Formula & Space group & System & Theory & Remark & Result \\
\hline
aqueous hydrolysis of the Si-N bond of SiF₃-N(SiH₃)₂ (Si3N4 cluster model) assisted by F⁻ & - & microsolvated by 3 additional waters, etchant at 1 mol L⁻¹, second alternative to the lowest-energy path found, associative mechanism & ωB97M-V/C-PCM//B3LYP-D4 & this method missed its lab check; rough, as a constrained structure stands in for a saddle; ωB97M-V's Si-N barriers are far below those from measured etch rates & Gibbs free energy barrier at 25 °C (largest rise from the reactants or any preceding minimum) 70.3 kJ/mol \\
hexagonal cobalt metal (Co) & P6₃/mmc, No. 194 & isolated 0.99 nm thick (0001) slab, d = 5 ML, current parallel to [11̄00], T = 300 K & DFT-PBEsol & not checked against measurements; a lower magnetic state may have been missed & ballistic conductance per unit width 16.0 G₀/nm; ballistic conductance per unit cross-sectional area 1.25 ×10¹⁵ S/m²; per-area ballistic conductance ratio (G/A)/(G/A)_bulk 1.15; CRTA conductivity divided by the bulk value at identical τ 1.19; majority-spin fraction of the ballistic conductance 39 % \\
4H-SiC & P63mc & B on Si's site next to interstitial O, 4H polytype, charge 0, spin 1/2, on the hexagonal site of Si, about C1 symmetry, nucleus: Si with 4 C at 1.82 to 1.89 Å, 1.82 Å from the atom with the most spin, mean of 2 alike & r²SCAN on HSE06 geometries & - & spin density integrated over the atom's Voronoi cell 0.011 electrons \\
Mg-doped InP (F-43m, 6.1×10²⁰ cm⁻³, 3.12% of In sites substituted) & - & neutral impurity under periodic boundary conditions, site-symmetry group -43m, cell constrained to the undoped r2SCAN+rVV10 lattice & DFT-r2SCAN & not checked against measurements & interatomic distance from Mg averaged over its first nearest neighbors (1NN) 2.516 Å; off-site displacement of the magnesium atom 0.00 Å; average first-nearest-neighbor (1NN) distance at the host site prior to substitution 2.549 Å \\
Br-transfer step from adsorbed SiBr₂CH₃ to the Mo(110) surface, SiBr₂CH₃* → SiBrCH₃* + Br* & - & - & harmonic transition-state theory on r²SCAN+rVV10//rev-vdW-DF2 & the same calculation in rev-vdW-DF2 missed its lab check on barriers; a reactant or product has no intact minimum; further bonds break past the saddle & log₁₀ of the forward rate constant k_f (s⁻¹) at 200 °C 10.9; log₁₀ of the forward rate constant k_f (s⁻¹) at 300 °C 11.2; log₁₀ of the forward rate constant k_f (s⁻¹) at 400 °C 11.3 \\
tetragonal GeSi₃ & P4̄m2, No. 115 & substitutional Y on the Si site (Y_Si), chemically ordered alloy, 2g lattice site, coordination shell of 2 Si and 2 Ge with mean radius 2.38 Å & r²SCAN with HSE06 band edges & a charge may not be stable; this method missed its lab check on levels & ZPL energy for electron capture by the 0 charge state 0.54 eV \\
SiH₄ adsorbed on OH-terminated Si(111), with one OH on each top Si atom & - & not dissociated, surface concentration 0.87E14 cm-2 & ωB97M-V//r²SCAN+rVV10 & not checked against measurements; an idealized termination & adsorption energy, defined as E(adsorbate/surface) − E(surface) − E(free adsorbate) -0.21 eV \\
the gas-phase dissociative ionization e⁻ + Si(nPr)Cl2 → Si(nPr)Cl + Cl⁺ + 2 e⁻ & - & - & PBE0-D3(BJ)//ωB97X-D3(BJ) & not checked against measurements & thermochemical threshold at 0 K 16.55 eV \\
two-atom system of uncharged P and Ar in free space & - & lowest state identified, atoms colliding head-on, vs. initial relative kinetic energy & scalar-relativistic PBE0 & not checked against measurements & classical turning point at 1000 eV 0.4335 Å; classical turning point at 3000 eV 0.2696 Å \\
amorphous InGaZnO4 of low density (5.24 g/cm³) & - & O atom (bonded to 1 In, 1 Ga and 2 Zn at 1.87 to 2.24 Å), defect-free, quenched sample 8 & LAK on r²SCAN geometries & such values missed their lab check; a learned potential made the glass & ¹⁷O quadrupole coupling constant (C_Q) -2.47 MHz \\
HfH⁺ + H + 2e⁻ channel in electron ionization of gaseous HfH₂ & - & - & PBE0-D3(BJ)//ωB97X-D3(BJ) & not checked against measurements & thermochemical threshold at 0 K 9.66 eV \\
AlBrCl2 adsorbed on Al/Sc-terminated Al3Sc(111) & - & - & RPBE//rev-vdW-DF2 & the same calculation in rev-vdW-DF2 missed its lab check & energy of adsorption (negative = exothermic) -1.03 eV; E_f (vs. Al(s), HBr(g), HCl(g), H₂(g)) -3.93 eV \\
a-InGaZnO (In:Ga:Zn = 3:1:2) with one O atom replaced by N & - & on O site, pre-defect bond distances to Ga/In/In = 1.80/2.07/2.24 Å & DD-PBE0 & a learned potential made the glass; not checked against measurements, and a related check on crystals missed; a single hole may be bound too weakly; one site in one model & effective two-electron correlation energy (U_eff) -0.36 eV \\
substrate-free HfO₂ film 3 cation layers thick, cut parallel to the (1̄11) plane of the monoclinic P21/c crystal & - & adsorbate density 4 H₂O/44 Å² on each face & HSE06 on r²SCAN+rVV10 geometries & not checked against measurements; some molecules are loosely bound and turn easily; sensitive to the arrangement of H; the k-mesh can miss a band edge & depth of the valence band maximum below the higher of the two surface vacuum levels 6.24 eV; surface ionization potential on the side where the vacuum level lies lower 6.20 eV; χ (face with higher E_vac) 0.73 eV; electron affinity (EA) on the lower-vacuum-level side 0.69 eV; calculated bandgap energy (counting any surface states) 5.51 eV \\
gaseous ZrCpCl2⁺ & - & singlet, cation of: dichloro(cyclopentadienyl)zirconium & ωB97X-D3(BJ) & - & Hirshfeld partial charge on zirconium 0.85 e; q_Hirshfeld(Cp) 0.35 e; Hirshfeld charge per Cl atom -0.10 e \\
N on O's site in amorphous In-Ga-Zn oxide (In:Ga:Zn = 2:1:1) & - & at an O site originally bonded to Ga at 1.83 Å, Ga at 1.88 Å, In at 2.12 Å & DFT-HSE06 & a learned potential made the glass; not checked against measurements, and a related check on crystals missed; the RPA puts such levels lower in energy; one site in one model & trap depth E_c − E_t (+/−) 0.65 eV \\